| Crystal | Space group | Theory | Density [g/cm3] | Decomposition energy ΔEd (compound minus competing phases) [meV per atom] | E_coh [eV per atom] |
|---|---|---|---|---|---|
| RbFe2Te3 | Cmcm | r²SCAN+rVV10 | 5.12 | -22 | 3.51 |
| cubic Cu3Mn4O12Sr | Im-3, cubic | PBE | 5.93 | 32 | 4.74 |